DFT results

According to DFT-HSE06, C on O's site next to Ta on Hf's site in monoclinic HfO2 (P21/c) (charge -2, spin 1/2, on the O site with 4 Hf at a mean 2.20 Å, about C1 symmetry, nucleus: Ta with 1 C at 2.03 Å and 6 O at 2.08 to 2.28 Å, part of the defect and with the most spin) (remark: transition-metal guests' couplings missed their lab check; the orbital term is left out, and may be large; the isotropic part lacks core polarization; in a test radical the isotropic part was over 25% off the all-electron value) has an anisotropic hf constant b(¹⁸¹Ta) (defined by A∥ = a + 2b) of -60.2 MHz.

At the r2SCAN on HSE06 geometries level, the Ta_Sn-Zn_Sn associate in rutile tin(IV) oxide (P42/mnm) (charge 0, spin 1/2, about Cs symmetry, nucleus: Ta with 6 O at 1.86 to 2.09 Å, part of the defect, 4.92 Å from the atom with the most spin) (remark: transition-metal guests' couplings missed their lab check; the isotropic part lacks core polarization; in a test radical the isotropic part was over 25% off the all-electron value) shows an anisotropic hf constant b(¹⁸¹Ta) (defined by A∥ = a + 2b) of 0.07 MHz.

At the r2SCAN on HSE06 geometries level, Ca on Zr's site next to Ta on Zr's site in monoclinic ZrO2 (P21/c) (charge 0, spin 1/2, about C1 symmetry, nucleus: Ta with 7 O at 1.85 to 2.27 Å, part of the defect, 4.4 Å from the atom with the most spin) (remark: transition-metal guests' couplings missed their lab check; this charge is never the stable one; the isotropic part lacks core polarization; in a test radical the isotropic part was over 25% off the all-electron value) shows an anisotropic hf constant b(¹⁸¹Ta) (defined by A∥ = a + 2b) of -0.10 MHz.